BiCsNb2O7(210) slab (#26), outermost layer half a layer of O, subsurface NbO2, from the bulk band edges
functional: DFT-HSE06
electron affinity: 4.05 eV